First-principles data

| formula | system | theory | remark | result |
|---|---|---|---|---|
| low-density amorphous InGaZnO₄ (4.75 g/cm³) | O atom (bonded to 2 In and 1 Ga; 3.42 Å from the defect) at an O vacancy (charge +2; the missing O was bonded to 3 In and 1 Ga; nearest metals In at 2.0 Å, In at 2.2 Å, Ga at 2.4 Å, In at 2.8 Å and Zn at 3.6 Å) | DFT-r2SCAN | such values missed their lab check; a learned potential made the glass; includes a lasting rearrangement of the glass | ¹⁷O quadrupole coupling constant (C_Q) 5.03 MHz; quadrupolar asymmetry parameter ηQ 0.79 |
| amorphous In-Ga-O with In:Ga = 1:2 | O atom (bonded to 2 In and 1 Ga; 2.74 Å from the defect) at an O vacancy (charge +2; the missing O was bonded to 3 In and 1 Ga; nearest metals In at 2.3 Å, In at 2.3 Å, Ga at 2.5 Å, In at 2.9 Å and Ga at 3.6 Å) | DFT-r2SCAN | such values missed their lab check; a learned potential made the glass; includes a lasting rearrangement of the glass | ¹⁷O quadrupole coupling constant (C_Q) 5.80 MHz; quadrupolar asymmetry parameter ηQ 0.33 |
| amorphous Ga-Zn-O with Ga:Zn = 5:1 | O atom (bonded to 2 Ga and 1 Zn; 3.89 Å from the defect) at interstitial H (charge -1; as a hydroxyl; nearest metals Zn at 2.5 Å, Ga at 2.5 Å, Ga at 2.6 Å, Ga at 2.6 Å and Ga at 2.8 Å) | HSE06 on r²SCAN geometries | such values missed their lab check; a learned potential made the glass; metals trap two of the electrons | ¹⁷O quadrupole coupling constant (C_Q) 5.58 MHz |
| amorphous In-Ga-Zn oxide (In:Ga:Zn = 1:4:1) | O atom (bonded to 3 Ga; 3.55 Å from the defect) at an O vacancy (charge +2; the missing O was bonded to 2 Ga and 1 Zn; nearest metals Ga at 2.2 Å, Zn at 2.5 Å, Ga at 2.9 Å, Ga at 3.0 Å and Ga at 3.2 Å) | HSE06 on r²SCAN geometries | such values missed their lab check; a learned potential made the glass; includes a lasting rearrangement of the glass | ¹⁷O quadrupole coupling constant (C_Q) 5.79 MHz |
| amorphous In-Ga-O with In:Ga = 1:1 | O atom (bonded to 1 In and 2 Ga at 1.81 to 2.27 Å), pristine structure from quench run 7 | LAK on r²SCAN geometries | such values missed their lab check; a learned potential made the glass | ¹⁷O quadrupole coupling constant (C_Q) 3.55 MHz |
| amorphous In-Ga-Zn oxide (In:Ga:Zn = 2:1:3) | O atom (bonded to 2 In and 2 Zn at 1.95 to 2.24 Å), defect-free, quenched sample 3 | LAK on r²SCAN geometries | such values missed their lab check; a learned potential made the glass | ¹⁷O quadrupole coupling constant (C_Q) 2.06 MHz |
| amorphous In-Ga-O with In:Ga = 1:5 | O atom (bonded to 2 In and 2 Ga; 4.00 Å from the defect) at an O vacancy holding one H (charge -1; as H on metal; the missing O was bonded to 4 Ga; nearest metals Ga at 1.4 Å, Ga at 1.8 Å, Ga at 2.3 Å, Ga at 2.5 Å and Ga at 3.3 Å) | LAK on r²SCAN geometries | such values missed their lab check; a learned potential made the glass; it may ionize in a larger cell; metals trap two of the electrons, and in HSE06 such forms are almost never as stable as charge +1 | ¹⁷O quadrupole coupling constant (C_Q) -1.54 MHz |
| non-crystalline In–Ga–Zn oxide with [In]:[Ga]:[Zn] = 3:2:1 | O atom (bonded to 2 In and 2 Ga; 3.59 Å from the defect) at interstitial H (charge +1; as a hydroxyl; nearest metals Ga at 2.5 Å, In at 2.7 Å, Zn at 2.8 Å, Ga at 3.1 Å and In at 3.1 Å) | HSE06 on r²SCAN geometries | such values missed their lab check; a learned potential made the glass; includes a lasting rearrangement of the glass | ¹⁷O quadrupole coupling constant (C_Q) 3.56 MHz |